First-principles data

Q: What does HSE give for an In atom (bonded to 4 O at 2.12 to 2.41 Å; 3.2 Å from the defect's centre; 1.1 Å into the amorphous InGaZnO4 from the interface) at an O vacancy with 2 N in place of 2 O beside it (charge +5; spin moment 1 μB; 4.0 Å into the amorphous InGaZnO4 from the interface) in a stack of amorphous SiO2 on amorphous InGaZnO4 (model 2) (remark: one small model of the interface; includes a wider rearrangement of the stack; an unsure alignment; atoms move off their sites; the defect has rebonded away from its first site)?
A: The ground-state intrinsic atomic orbital (IAO) charge on the indium atom is 0.96 e.

Q: What does HSE give for an In atom (bonded to 6 O at 2.12 to 2.23 Å; 1.2 Å from the defect's centre; 2.2 Å into the amorphous InGa3Zn2O8 from the interface) at a Ga vacancy with added 3 H (charge +3; spin moment 1 μB; 2.4 Å into the amorphous InGa3Zn2O8 from the interface) in a stack of non-crystalline HfO2 layer over a non-crystalline InGa3Zn2O8 underlayer (remark: one small model of the interface; includes a wider rearrangement of the stack; an unsure alignment; atoms move off their sites)?
A: The ground-state intrinsic atomic orbital (IAO) charge on the indium atom is 1.26 e.